Q: What does r2SCAN give for Cu$_2$Ga$_2$La in P4/nmm (lattice parameters set to SrCu$_2$Ga$_2$ values)?
A: The bulk modulus is 83 GPa.

Task: estimate the PBEsol result for MoNi$_2$TaTi$_2$ in P4mm.
Answer: bulk modulus 184 GPa

Q: What does MACE-MPA-0 (machine-learned potential) give for TaWN in P4/nmm?
A: The bulk modulus is 317 GPa.

Task: estimate the PBEsol result for Ti3Ru2Al in P4/mmm.
Answer: bulk modulus 179 GPa

Q: What does PET-MAD-S 1.6 (machine-learned potential) give for O$_4$WY in I4$_1$/a?
A: The bulk modulus is 152 GPa.

Task: estimate the r2SCAN result for SbY$_2$ in P4/nmm.
Answer: bulk modulus 65 GPa

Task: estimate the PET-OMat-S (machine-learned potential) result for Al$_2$GaIn$_3$N$_5$Sb in Cm.
Answer: bulk modulus 68 GPa

Q: What does PBEsol give for ZrGe in P63/mmc (started as NiAs type)?
A: The bulk modulus is 113 GPa.

Q: What does PBEsol give for MoPtSi in Cmmm?
A: The bulk modulus is 236 GPa.

Task: estimate the HSE06 result for KRbSeZn in F$\bar{4}$3m.
Answer: bulk modulus 16 GPa

Q: What does PBEsol give for MgPb$_5$S$_3$Se$_3$ in P4/mmm?
A: The bulk modulus is 55 GPa.

Task: estimate the MACE-MPA-0 (machine-learned potential) result for Cu$_3$PdPt in Imm2.
Answer: bulk modulus 160 GPa

Q: What does MACE-MPA-0 (machine-learned potential) give for cubic ZrO2 in Fm-3m?
A: The bulk modulus is 231 GPa.
Experiment gives ZrO2 (cubic, Fm-3m) a bulk modulus of 239 GPa (film, nanostructure, nanocrystalline, 5-10 nm grains, stabilizer-free, derived from indentation, nanoindentation).

Task: estimate the PET-OMat-S (machine-learned potential) result for FeLaO$_6$SnSr in Pc (remark: not the ground state).
Answer: bulk modulus 149 GPa

Task: estimate the PBEsol result for MoN$_2$Ta$_3$ in P3m1.
Answer: bulk modulus 284 GPa

Q: What does PET-OMat-S (machine-learned potential) give for As$_2$CdCs$_2$Zn in P$\bar{4}$m2?
A: The bulk modulus is 13 GPa.